Simulation summary

When Pt substituting for Fe in D019 Fe3Ga (P63/mmc) (8.33% Pt) is calculated with HSE06, the density of states within about 0.4 eV of the Fermi level is 0.356 states/eV per atom, the spin polarisation near the Fermi level is -30.19 %, the net spin moment of the cell is 32.24 μB and the largest spin moment on one atom is 3.191 μB.

When a neutral Ga vacancy (6-fold site) in MnFe6Ga6 (Immm) (26-atom cell) is calculated with HISS, the density of states within about 0.4 eV of the Fermi level is 0.237 states/eV per atom, the spin polarisation near the Fermi level is -7.93 %, the net spin moment of the cell is 37.55 μB and the largest spin moment on one atom is 4.096 μB.

We ran LDA on Cu6InO8 (Fm-3m) and found that its density of states within about 0.4 eV of the Fermi level is 0.441 states/eV per atom.

When VNb$_{3}$Te$_{8}$ (#166) is calculated with HSE06+D3(BJ) (remark: not the ground state), the density of states within about 0.4 eV of the Fermi level is 0.285 states/eV per atom, the spin polarisation near the Fermi level is 2.72 % and the largest spin moment on one atom is 2.414 μB.

When indium incorporated on the scandium sublattice (site 1 of 2) in Sc$_{3}$SiS$_{2}$ (#12) (site fraction 1/15) is calculated with OFR2, the density of states within about 0.4 eV of the Fermi level is 0.359 states/eV per atom.

We ran MS1 on PdScY (#62) and found that its density of states within about 0.4 eV of the Fermi level is 1.054 states/eV per atom.

We ran mBEEF on a neutral F vacancy in Tl2PdCuF6 (I4/mmm) (30-atom cell) and found that its density of states within about 0.4 eV of the Fermi level is 0.273 states/eV per atom.

When calcium incorporated on the yttrium sublattice (12-fold site) in Pt$_{5}$Y$_{2}$Si$_{2}$ (#123) (site fraction 1/8) is calculated with HSEsol, the density of states within about 0.4 eV of the Fermi level is 0.315 states/eV per atom.

We ran TM on titanium incorporated on the niobium sublattice (next to 2 Au and 12 Nb) in Au$_{2}$Nb$_{3}$ (#139) (site fraction 1/15) and found that its density of states within about 0.4 eV of the Fermi level is 0.701 states/eV per atom.

When a neutral niobium interstitial in AlIr$_{2}$NbSr (#119) (calculated in a cell of 25 atoms) is calculated with BLYP, the density of states within about 0.4 eV of the Fermi level is 0.699 states/eV per atom.

When a neutral Ta vacancy in LaTa2N4 (Cmcm) (42-atom cell) is calculated with optPBE-vdW, the density of states within about 0.4 eV of the Fermi level is 0.050 states/eV per atom.

When the neutral platinum vacancy in AlPt$_{2}$Mg (#139) (calculated in a cell of 32 atoms) is calculated with HSE06, the density of states within about 0.4 eV of the Fermi level is 0.238 states/eV per atom.

When Ti$_{5}$ZrN$_{6}$ (#123) is calculated with r2SCAN+SOC, the density of states within about 0.4 eV of the Fermi level is 0.399 states/eV per atom.

When BiUTe (#129) is calculated with PBEsol+D3(BJ)-ATM, the density of states within about 0.4 eV of the Fermi level is 2.241 states/eV per atom, the spin polarisation near the Fermi level is 86.05 % and the largest spin moment on one atom is 2.403 μB.

When Ni$_{5}$Pt$_{3}$Fe$_{4}$ (#6) is calculated with r2SCAN, the density of states within about 0.4 eV of the Fermi level is 0.744 states/eV per atom, the spin polarisation near the Fermi level is -61.74 % and the largest spin moment on one atom is 3.192 μB.

When a neutral selenium-on-tellurium antisite defect in ordered InTe$_{0.4}$Se$_{0.2}$S$_{0.4}$ (#12) (calculated in a cell of 30 atoms) is calculated with r2SCAN, the density of states within about 0.4 eV of the Fermi level is 0.357 states/eV per atom.

When OsRuRh8 (P2/m) is calculated with HSE06, the density of states within about 0.4 eV of the Fermi level is 0.857 states/eV per atom, the shear modulus (Hill average) is 191.3 GPa, the Young's modulus (Hill average) is 476.9 GPa, the highest zone-centre vibration of the computed cell is 239.5 cm⁻¹, the Poisson's ratio (Hill average) is 0.246 and the longitudinal speed of sound in a polycrystal is 6.436 km/s.

When chlorine incorporated on the selenium sublattice in SnHf$_{4}$C$_{2}$Se (#187) (site fraction 1/4) is calculated with HSE12s, the density of states within about 0.4 eV of the Fermi level is 0.259 states/eV per atom.

We ran r2SCAN+D3(BJ) on Al$_{6}$Ga$_{3}$Zn$_{2}$ (#166) and found that its density of states within about 0.4 eV of the Fermi level is 0.311 states/eV per atom.

When Li substituting for Ga (10-fold site) in BaZn2Ga6 (P4/mmm) (1 in 24) is calculated with r2SCAN, the density of states within about 0.4 eV of the Fermi level is 0.308 states/eV per atom.

When the neutral rhodium vacancy in Cu$_{5}$Rh$_{3}$ (#166) (calculated in a cell of 32 atoms) is calculated with r2SCAN, the density of states within about 0.4 eV of the Fermi level is 0.833 states/eV per atom.

We ran PBEsol on a neutral Ge-on-Sn antisite in Nb3Mo3SnGe (R3) (32-atom cell) and found that its density of states within about 0.4 eV of the Fermi level is 0.477 states/eV per atom.

We ran r2SCAN+D3(BJ)-ATM on ordered In$_{0.5}$Ga$_{0.5}$Sn (#123) (remark: doubtful: the k-mesh, or the interpolation on it, may be too coarse) and found that its density of states within about 0.4 eV of the Fermi level is 0.374 states/eV per atom.

When silver incorporated on the nickel sublattice (next to 2 Ir and 10 Ni) in Ni$_{7}$Ir (#225) (site fraction 1/28) is calculated with r2SCAN, the density of states within about 0.4 eV of the Fermi level is 1.177 states/eV per atom, the spin polarisation near the Fermi level is -58.10 %, the net spin moment of the cell is 21.72 μB and the largest spin moment on one atom is 0.885 μB.